First-principles data

[DFT (PBEsol)] a single Mo adatom on Cu(111) with Ir in a quarter of its top layer (remark: the same calculation in r2SCAN+rVV10 missed its lab check on metal adatoms; the adatom is metastable, as it's lower once it enters or rearranges the surface; the added element's arrangement is assumed): adsorption energy from the free atom (negative if bound) = -4.114 eV
[r²SCAN+rVV10] O adatom on W(110) (remark: not checked against measurements): adsorption energy from the free atom (negative if bound) = -7.316 eV
[DFT (PBEsol)] Mo self-adatom on Mo(110) with 25 at.% Sn in the outermost layer (remark: the same calculation in r2SCAN+rVV10 missed its lab check on metal adatoms; the added element's arrangement is assumed): adsorption energy from the free atom (negative if bound) = -5.192 eV
[DFT (PBEsol)] a single Rh adatom on two layers of pseudomorphic Co on Rh(111) (remark: the same calculation in r2SCAN+rVV10 missed its lab check on metal adatoms; it's partly embedded in the top layer; the added element's arrangement is assumed): adsorption energy from the free atom (negative if bound) = -5.922 eV
[r²SCAN+rVV10] W adatom on Ta(110) (remark: this method missed its lab check on metal adatoms): adsorption energy from the free atom (negative if bound) = -6.522 eV
[rev-vdW-DF2] one Mn adatom on H-terminated Ru(0001) with H in every fcc hollow (remark: the same calculation in r2SCAN+rVV10 missed its lab check on metal adatoms): adsorption energy from the free atom (negative if bound) = -2.567 eV
[DFT (PBEsol)] a single Sn adatom on Ag(111) (remark: the same calculation in r2SCAN+rVV10 missed its lab check on metal adatoms): adsorption energy from the free atom (negative if bound) = -3.188 eV
[RPBE] F adatom on Co(0001) (remark: not checked against measurements): adsorption energy from the free atom (negative if bound) = -3.950 eV
[r²SCAN+rVV10] one S atom adsorbed on the Ta-terminated side of a clean θ-TaN(0001) slab (remark: not checked against measurements; the program warned about an electronic state; the slab's magnetism may be an artefact): adsorption energy from the free atom (negative if bound) = -7.207 eV